Simulation summary

* rhombohedral IrAl₅ (R3̄c), (0001)-plane biaxial strain: +1.6%, cell clamped out of plane: DFT (PBEsol) mean distance to the nearest neighbour 2.723 Å, shortest distance from Ir to its first shell of neighbours 2.742 Å, longest distance from Ir to its first shell of neighbours 2.838 Å
* rhombohedral La₂GeBr₂ (R3̄m), at the lattice parameters of La₂GeI₂: r²SCAN+D3(BJ) mean distance to the nearest neighbour 3.101 Å, mean distance from the Br site to its 3 nearest neighbours 3.120 Å
* rhombohedral ZrMoN₂ (R3̄m), +3.6% shear deformation between [112̄0] and [0001]: DFT (PBE) mean distance to the nearest neighbour 2.194 Å, shortest distance from N to its first shell of neighbours 2.189 Å, longest distance from N to its first shell of neighbours 2.267 Å
* tetragonal KLaTi₂O₆ (P4/mmm), +1.2% shear deformation between [100] and [001]: DFT (PBEsol) mean distance to the nearest neighbour 2.088 Å, shortest distance from La to its first shell of neighbours 2.632 Å, longest distance from La to its first shell of neighbours 2.748 Å